compound	symmetry	theory	shear modulus [GPa]	Young's modulus [GPa]
Ga₇Cs₃Ge₆As₄	F4̄3m	r²SCAN+rVV10	47	110